Calculations on C_{Si}-Ge_{Si} in β-Si3N4 (spin magnetic moments of 0 and 1 μB in charge states -2 and -3, respectively, metastable in charge state -2) with HSE06 hybrid DFT (remark: one charge is never the lowest (negative U); one vibration describes it poorly; from an extrapolated curve; such values missed their lab check) yield a Huang–Rhys factor in charge state -3, starting from the geometry of charge state -2 of 54. With DD-r2SCAN, we obtain for Si_{As}-Vac_{As} in zinc-blende GaAs (spin magnetic moments of 1 and 0 μB in charge states -1 and -2, respectively, metastable in charge state -1) (remark: one charge is never the lowest (negative U); the pair isn't bound at some charges; one vibration describes it poorly; such values missed their lab check) a Huang–Rhys factor in charge state -1, starting from the geometry of charge state -2 of 55, an effective phonon frequency ħΩ for charge state -1 in the -1/-2 configuration coordinate diagram of 10 meV, a Huang–Rhys factor in charge state -2, starting from the geometry of charge state -1 of 38, an effective phonon frequency ħΩ for charge state -2 in the -1/-2 configuration coordinate diagram of 13 meV and a PL band width W(0 K) for hole capture by the -2 state of 0.08 eV. With DD-r2SCAN, we obtain for C_{O}-Vac_{O} in β-Ga2O3 (3-fold Ga-coordinated O site (mean distance 1.91 Å) and 4-fold Ga-coordinated O site (mean distance 2.01 Å), total magnetic moment 0 μB for q = 0 and 1 μB for q = -1) (remark: one charge is never the lowest (negative U); one vibration describes it poorly; from an extrapolated curve; such values missed their lab check) a Huang–Rhys factor in charge state -1, starting from the geometry of charge state 0 of 120. With r2SCAN meta-GGA, we obtain for C_{Al}-Vac_{O} in alpha-Al2O3 (net magnetization 1 μB (q = 0), 2 μB (q = -1)) (remark: it has rearranged away from the named sites; one charge is never the lowest (negative U); the same atoms are lower as another defect; a lower electronic state was found; one vibration describes it poorly; such values missed their lab check) a Huang–Rhys factor in charge state 0, starting from the geometry of charge state -1 of 21, an effective phonon frequency ħΩ for charge state 0 in the 0/-1 configuration coordinate diagram of 85 meV, a Huang–Rhys factor in charge state -1, starting from the geometry of charge state 0 of 63 and an effective phonon frequency ħΩ for charge state -1 in the 0/-1 configuration coordinate diagram of 56 meV.